Simulation summary

We ran DFT (r2SCAN) on V_O defect in amorphous In-Ga-Zn oxide, In/Ga/Zn = 1/1/2 (mean over O sites whose first shell is 1 Ga + 3 Zn) (remark: a learned potential made the glass; not checked against measurements) and found that its relative energy with respect to the average oxygen site, charge +2 is 0.08 eV.